[HSE] cubic Ti-Fe-Co-Ga compound TiFeCoGa (F-43m): high-frequency dielectric constant ε∞ = 24.1, refractive index (RI) = 4.91, n_max − n_min = 0.000, R (below Eg) = 0.437, electronic polarizability αe = 10.1 Å³ per formula unit
[r²SCAN with spin–orbit coupling] monoclinic Ba2GeO4 (P21/c), electrons as charge carriers: maximum power factor divided by relaxation time at room temperature = 2.6 ×10¹⁰ W/(m K² s), maximum power factor divided by relaxation time at 600 K = 7.2 ×10¹⁰ W/(m K² s), maximum power factor divided by relaxation time at 900 K = 13 ×10¹⁰ W/(m K² s)
[HSE] rhombohedral bismuth molybdenum oxide (Bi6MoO12) (R-3): high-frequency dielectric constant ε∞ = 6.07, refractive index (RI) = 2.46, n_max − n_min = 0.016, R (below Eg) = 0.179, electronic polarizability αe = 43.9 Å³ per formula unit
[r²SCAN] tetragonal barium ruthenium oxide (Ba2RuO5) (I4mm): effective e33 along the optimum direction = 1.11 C m⁻², largest longitudinal piezoelectric charge coefficient = 15.4 pC/N, largest shear component of the piezoelectric strain tensor = 12.6 pC/N, magnitude of the hydrostatic piezoelectric coefficient dh = 14.8 pC/N, maximum longitudinal piezoelectric voltage coefficient g33* = 117 mV m/N, max. coupling kt² = 12.8 %